DFT-PBEsol run on AgGa2Nb in P4/mmm, Zn dopant on a Ga site (Zn_Ga), 1/16 substitution finished: energy of substitution = 0.2 eV
rVV10 run on As2SSe2 in P-1, Si substituting for As (next to 3 Se), 1 in 12 finished: lattice parameter a = 3.487 angstrom, unit cell dimension b = 8.721 angstrom, c lattice constant = 9.480 angstrom, ⟨dNN⟩ (dopant site, 3-fold coordination) = 2.423 angstrom, relative change in volume per atom = -2.458 %
DFT (LDA) run on As6OsRu8 in R-3 (remark: doubtful: it includes the strain energy of another functional's geometry) finished: formation energy from the elements = 0.1 eV atom⁻¹
HISS run on CuOSSc in P4/nmm, (101) surface, thickness t = 16.5 Å finished: ionization potential (IP) = 5.4 eV
DFT-r2SCAN run on CuSnSb in P3m1, (11-20) surface, 6.1 Å film finished: workfunction = 4.5 eV
DFT-r2SCAN run on GeSbTe3, Pb dopant on a Sb site (Pb_Sb) in a sheet, 1/8 substitution finished: DOS near EF (about ±0.4 eV) = 0.499 states/eV per atom
DFT-PBEsol run on Cs2F6FeRb in Fm-3m, (110) surface, thickness t = 9.7 Å finished: E_surf = 0.3 J m⁻²
DFT-PBEsol run on CoMn in P-3m1, (10-10) surface, thickness t = 6.3 Å (remark: doubtful) finished: E_surf = 3.1 J m⁻²
DFT-r2SCAN run on YZn3N3 in P63/mmc, Si substituting for N (6-fold site), 16.7% Si finished: lattice parameter a = 3.447 angstrom, c lattice constant = 18.32 angstrom, ⟨dNN⟩ (dopant site, 6-fold coordination) = 2.674 angstrom, relative change in volume per atom = 9.376 %
DFT (LDA) run on Ag3Al5 in P2/m, neutral Al vacancy (V_Al) (next to 3 Ag and 9 Al), 32-atom supercell finished: DOS near EF (about ±0.4 eV) = 0.331 states/eV per atom
DFT-r2SCAN run on Ti5Cu3Al2 in P3m1, neutral Ti vacancy (site 2 of 5), 40-atom cell finished: DOS near EF (about ±0.4 eV) = 0.761 states/eV per atom
DFT-HSE06 run on Al4As5In4P3 in Cm, Mg dopant on an In site (Mg_In) (site 2 of 4), 1/8 substitution (remark: doubtful: the k-mesh, or the interpolation on it, may be too coarse) finished: theoretical largest energy gap near the Fermi level = 1.568 eV